Calculated properties

Crystal, System, Functional, Remark, Shift in the O K-edge absorption threshold with respect to the same atom without the defect [eV], "ΔE_centroid (O K-edge XAS, relative to the same atom without the defect) [eV]"
low-density amorphous structure of InGaZnO₄ at 5.24 grams per cubic centimetre, "O atom (neighbours Zn at 1.85 Å (which has 3 O), Ga at 1.90 Å (5 O), Ga at 1.95 Å (4 O); 3.53 Å from the defect) at an O vacancy (charge 0; the missing O was bonded to 1 In, 1 Ga and 1 Zn; nearest metals Ga at 1.5 Å, In at 1.9 Å, Zn at 3.0 Å, Zn at 3.4 Å and Zn at 3.7 Å)", r2SCAN with half a core hole, such values missed their lab check; a learned potential made the glass, -0.22, 0.15